First-principles data

Formula  Symmetry  Case  Method  Remark  Surface energy σ [J/m^2]
SrPd$_{4}$Si$_{2}$  P4$_{2}$/mnm, tetragonal  (001) slab, 3.8 Å film  r²SCAN+SOC  doubtful: it includes the strain energy of another functional's geometry  1.32
CsKNaP  P$\bar{3}$m1, trigonal  (10$\bar{1}$0) slab, 4.5 Å film  r²SCAN+D3(BJ)  -  0.30
Sc$_{5}$ZrAu$_{4}$  P4/mmm, tetragonal  (110) slab, 9.4 Å film  SOGGA  doubtful: it includes the strain energy of another functional's geometry  1.35
Nb$_{5}$S$_{2}$  I4/mmm, tetragonal  (110) slab, 4.7 Å film  HSE  doubtful: it includes the strain energy of another functional's geometry  1.58
LaScPt$_{2}$Ge$_{2}$  P$\bar{3}$m1, trigonal  (10$\bar{1}$0) slab, 15.1 Å film  vdW-DF-C09  doubtful: it includes the strain energy of another functional's geometry  1.99
TlCrOsO6  P312  (11-20) surface, 5.1 Å film  PBEsol+SOC  -  -0.04
BaIrGa$_{2}$  R$\bar{3}$m, rhombohedral  (11$\bar{2}$0) slab, 12.8 Å film  r²SCAN+SOC  doubtful: it includes the strain energy of another functional's geometry  0.97
Pt$_{3}$Cu$_{4}$  I4/mmm, tetragonal  (100) slab, 6.8 Å film  HISS  doubtful: it includes the strain energy of another functional's geometry  1.71